Simulation summary

Calculations on Nb substituting for Sn in Cu3Sn in P63/mmc (1 in 6) with DFT-LDA yield a density of states within about 0.4 eV of the Fermi level of 0.350 states/eV per atom.
With HSE12s, we obtain for the (110) facet of W5Ag2 in C2/m (8.7 Å thick film) a theoretical band gap of 0.00 eV.
With r2SCAN+rVV10, we obtain for a Pd_Zr⁰ center in MgZrPtPd in F-43m (32-atom simulation cell) a density of states within about 0.4 eV of the Fermi level of 0.533 states/eV per atom.
With DFT-LDA, we obtain for the (101) facet of La4YGa5 in P4/mmm (7.2 Å thick film) a density of states within about 0.2 eV of the Fermi level of 0.881 states/eV per atom.